First-principles data

r2SCAN meta-GGA predicts that manganese impurity at the CSL Σ5 (310)[001] symmetric tilt boundary in fcc rhodium (A = 0.91 nm² per solute) (remark: not checked against measurements) has an E_seg^FS (substitutional site in bulk Rh → most stable site on either fracture surface, negative = bound) of -0.58 eV.
r2SCAN meta-GGA gives S impurity at the coincidence interface of (111)-oriented Rh and (0001)-oriented Ti (one impurity atom per 1.00 nm², near-coincidence match of 16:13 surface cells, in-plane rotation 13.9°, misfit accommodated by straining the titanium 1.6% and 1.6%) (remark: not checked against measurements; an idealized interface, with no sites tried inside the Ti; a lower, rearranged form isn't counted; the conductor would break within itself first) an E_seg,FS (solute, bulk Rh substitutional site to Rh fracture surface, negative if bound) of -3.51 eV.
r2SCAN meta-GGA predicts that P at the coincidence interface of Rh(111) with Si-terminated 3C-SiC(111) (one solute atom per 0.75 nm², matched at 4:3 surface cells, rotated by 30°, SiC strained by 0.7% and 0.7%) (remark: not checked against measurements; an idealized interface, with no sites tried inside the SiC; the conductor would break within itself first; includes a transfer of charge that parted faces wouldn't have) has a ΔE_seg^s, bulk Rh substitutional site → SiC fracture surface (negative if segregation is favored) of -1.68 eV.
r2SCAN meta-GGA gives F at the coincidence interface of Rh(111) with β-Si3N4(0001) (one solute atom per 1.56 nm², matched at 25:3 surface cells, rotated by 30°, Si3N4 strained by 2% and 2%) (remark: not checked against measurements; an idealized interface, with no sites tried inside the Si3N4; the host has moments that may be an artifact; may not be fully relaxed) an E_seg,FS (solute, bulk Rh substitutional site to Rh fracture surface, negative if bound) of -3.74 eV.
r2SCAN meta-GGA gives Co at the coincidence interface of Rh(111) with N-terminated TiN(111) (one solute atom per 1.00 nm², matched at 16:13 surface cells, rotated by 13.9°, TiN strained by -0.4% and -0.4%) (remark: not checked against measurements; an idealized interface, with no sites tried inside the TiN; the host has moments that may be an artifact) an E_seg,FS (solute, bulk Rh substitutional site to Rh fracture surface, negative if bound) of -0.25 eV.
r2SCAN meta-GGA predicts that Cu solute at the Rh(111)∥bcc-Ta(110) CSL interface (one impurity atom per 0.75 nm², near-coincidence match of 6:5 surface cells, in-plane rotation 19.5°, misfit accommodated by straining the tantalum -0.4% and -2.4%) (remark: not checked against measurements; an idealized interface, with no sites tried inside the Ta; the host has moments that may be an artifact; the conductor would break within itself first) has an E_seg,FS (solute, bulk Rh substitutional site to Rh fracture surface, negative if bound) of -0.36 eV.
r2SCAN meta-GGA predicts that S at the coincidence-site interface formed by Rh(111) and wurtzite-type AlN(000-1) with N termination (solute coverage 1 atom per 0.75 nm², 4:3 coincidence cell, 30° rotation, AlN strained -0.1% and -0.1%) (remark: not checked against measurements; an idealized interface, with no sites tried inside the AlN; includes a transfer of charge that parted faces wouldn't have) has a ΔE_seg^s, bulk Rh substitutional site → AlN fracture surface (negative if segregation is favored) of -2.03 eV.
r2SCAN meta-GGA gives interfacial Ti in the Rh(111)/Ta-TaN(0001) coincidence interface (Ta-terminated TaN, WC structure type) (solute coverage 1 atom per 1.00 nm², 16:13 coincidence cell, 13.9° rotation, TaN strained 1.5% and 1.5%) (remark: not checked against measurements; an idealized interface, with no sites tried inside the TaN; the host has moments that may be an artifact; the conductor would break within itself first) a ΔE_seg^s, bulk Rh substitutional site → TaN fracture surface (negative if segregation is favored) of 2.18 eV.